Task: estimate the LDA result for the (010) facet of intermetallic VCr (space group Cmmm, No. 65) (10.4 Å film).
Answer: electronic DOS in a window of about ±0.2 eV centered on the Fermi energy 0.987 states/eV per atom

Q: What does PBEsol give for hafnium tantalum carbide (HfTaC<sub>2</sub>) (space group P4/nmm, No. 129)?
A: The electronic DOS in a window of about ±0.2 eV centered on the Fermi energy is 0.267 states/eV per atom.

Task: estimate the PBEsol result for calcium ruthenium copper silicide (CaRuCuSi<sub>2</sub>) (space group I-4m2, No. 119).
Answer: electronic DOS in a window of about ±0.2 eV centered on the Fermi energy 0.549 states/eV per atom, shear modulus (VRH average) 61.65 GPa, E<sub>Hill</sub> 157.7 GPa, single-crystal elastic constant C11 182.8 GPa, single-crystal elastic constant C12 74.71 GPa and single-crystal elastic constant C13 91.59 GPa

Task: estimate the PBEsol+SOC result for YMn2PN (space group Cmcm).
Answer: electronic DOS in a window of about ±0.2 eV centered on the Fermi energy 0.872 states/eV per atom, maximum site-projected spin moment 1.620 Bohr magnetons and largest magnitude of the atomic orbital moment μ<sub>L</sub> 0.016 Bohr magnetons

Q: What does vdW-DF2 give for the (100) surface of Zr3Al2 (space group P42/mnm) (7.6 Å film)?
A: The electronic DOS in a window of about ±0.2 eV centered on the Fermi energy is 1.323 states/eV per atom.

Q: What does LDA give for the (101) facet of intermetallic CaIr<sub>2</sub>Zn<sub>4</sub> (space group I4/mmm, No. 139) (4.1 Å film)?
A: The electronic DOS in a window of about ±0.2 eV centered on the Fermi energy is 0.452 states/eV per atom.

Q: What does rev-vdW-DF2 give for the (100) surface of ScGeSe (space group P4/nmm) (11.0 Å film) (remark: doubtful)?
A: The electronic DOS in a window of about ±0.2 eV centered on the Fermi energy is 0.325 states/eV per atom.

Q: What does PBEsol give for PuSbTe (space group P4/nmm)?
A: The electronic DOS in a window of about ±0.2 eV centered on the Fermi energy is 2.258 states/eV per atom, the spin polarization around the Fermi energy is 89.15 % and the maximum site-projected spin moment is 4.873 Bohr magnetons.

Q: What does HSE06 give for the (110) facet of intermetallic MgAg<sub>2</sub>Cu (space group Fm-3m, No. 225) (8.9 Å film)?
A: The electronic DOS in a window of about ±0.2 eV centered on the Fermi energy is 0.333 states/eV per atom.

Q: What does BEEF-vdW give for the (100) surface of LaRuCoB2 (space group I-4m2) (11.3 Å film)?
A: The electronic DOS in a window of about ±0.2 eV centered on the Fermi energy is 0.545 states/eV per atom.

Task: estimate the HSE06 result for the (10-10) facet of intermetallic Ti<sub>3</sub>TaNb<sub>2</sub>Ru<sub>6</sub> (space group P-3m1, No. 164) (7.6 Å film).
Answer: electronic DOS in a window of about ±0.2 eV centered on the Fermi energy 0.521 states/eV per atom

Task: estimate the r2SCAN result for the (10-11) facet of intermetallic PdNi<sub>2</sub> (space group P-3m1, No. 164) (8.8 Å film).
Answer: electronic DOS in a window of about ±0.2 eV centered on the Fermi energy 1.010 states/eV per atom, spin polarization around the Fermi energy -63.27 % and maximum site-projected spin moment 0.979 Bohr magnetons

Q: What does r2SCAN+SOC give for the (100) facet of intermetallic ScRhAu<sub>2</sub> (space group I4/mmm, No. 139) (9.7 Å film)?
A: The electronic DOS in a window of about ±0.2 eV centered on the Fermi energy is 0.523 states/eV per atom.

Task: estimate the HSE06 result for the (10-10) facet of intermetallic YGa<sub>3</sub>Al<sub>2</sub> (space group P-3m1, No. 164) (3.9 Å film) (remark: doubtful).
Answer: electronic DOS in a window of about ±0.2 eV centered on the Fermi energy 0.315 states/eV per atom

Measurements on MnCu2Al (Fm-3m) find an ordered moment of 4 μB (Heusler, for Mn).
Q: What does r2SCAN+SOC give for MnCu<sub>2</sub>Al Heusler alloy (space group Fm-3m, No. 225)?
A: The electronic DOS in a window of about ±0.2 eV centered on the Fermi energy is 0.288 states/eV per atom, the maximum site-projected spin moment is 3.729 Bohr magnetons and the largest magnitude of the atomic orbital moment μ<sub>L</sub> is 0.004 Bohr magnetons.

Task: estimate the HSE06 result for a (001) slab of intermetallic TaV<sub>5</sub>W<sub>6</sub> (about 13 Å thick ({110} on the underlying cubic axes)).
Answer: electronic DOS in a window of about ±0.2 eV centered on the Fermi energy 0.683 states/eV per atom

Task: estimate the r2SCAN result for the (11-20) facet of intermetallic HfAuAl (space group P6<sub>3</sub>/mmc, No. 194) (8.9 Å film).
Answer: electronic DOS in a window of about ±0.2 eV centered on the Fermi energy 0.853 states/eV per atom

Q: What does HISS give for the (010) surface of Sr2Cu (space group Pnma) (6.4 Å film) (remark: doubtful)?
A: The electronic DOS in a window of about ±0.2 eV centered on the Fermi energy is 0.582 states/eV per atom.

Q: What does r2SCAN give for the (001) facet of intermetallic Mg<sub>4</sub>In<sub>4</sub>Sn (space group I4/mmm, No. 139) (6.6 Å film) (remark: doubtful)?
A: The electronic DOS in a window of about ±0.2 eV centered on the Fermi energy is 0.483 states/eV per atom.

As measured, MnNi3 (Pm-3m) has an ordered moment of 3.2 μB (for Mn, ordered alloy).
Task: estimate the r2SCAN+rVV10 result for intermetallic MnNi<sub>3</sub> (space group P6<sub>3</sub>/mmc, No. 194).
Answer: electronic DOS in a window of about ±0.2 eV centered on the Fermi energy 0.653 states/eV per atom, spin polarization around the Fermi energy -50.00 % and maximum site-projected spin moment 3.645 Bohr magnetons

Q: What does WC give for the (100) surface of MgCu5 (space group C2/m) (11.6 Å film)?
A: The electronic DOS in a window of about ±0.2 eV centered on the Fermi energy is 0.351 states/eV per atom.

Task: estimate the HSE06 result for the (101) facet of intermetallic SrGa<sub>6</sub> (space group P4/nbm, No. 125) (4.8 Å film).
Answer: electronic DOS in a window of about ±0.2 eV centered on the Fermi energy 0.315 states/eV per atom

Q: What does WC give for a (10-10) slab of scandium nickel aluminum silicide (Sc<sub>3</sub>NiAl<sub>3</sub>Si<sub>2</sub>) (about 11 Å thick (on the ordered crystal's own axes))?
A: The electronic DOS in a window of about ±0.2 eV centered on the Fermi energy is 0.362 states/eV per atom.

Task: estimate the HSE06 result for the (11-20) facet of Nb<sub>2</sub>GaC MAX phase (space group P6<sub>3</sub>/mmc, No. 194) (6.2 Å film) (remark: doubtful).
Answer: electronic DOS in a window of about ±0.2 eV centered on the Fermi energy 0.397 states/eV per atom